the hafnium zirconium palladium germanide HfZr₃Pd₄Ge₄ (Cm) was studied in r²SCAN, where its average distance from Zr to its 14 nearest neighbors equals 3.050 Å and its average distance from Hf to its 14 nearest neighbors equals 3.041 Å.
Within r²SCAN, the Zr-Ti-Pt compound Zr₄TiPt (Amm2) is found to have an average distance from Zr to its 14 nearest neighbors of 3.189 Å.